Simulation summary

We ran r2SCAN+U on Sr₃LaMn₄O₁₂ (strontium lanthanum manganese oxide) (P-42m, no. 111) and found that its average volume per atom is 11.3 Å³ per atom.
We ran r2SCAN on YScAgAu intermetallic (P4mm, no. 99) and found that its average volume per atom is 21.5 Å³ per atom.
We ran r2SCAN on Y₃Sc₂ intermetallic (C2/c, no. 15) and found that its average volume per atom is 30.1 Å³ per atom.
We ran r2SCAN+rVV10 on ordered Mg₀.₅Hg₀.₅Te (P3m1, no. 156) and found that its average volume per atom is 34.1 Å³ per atom.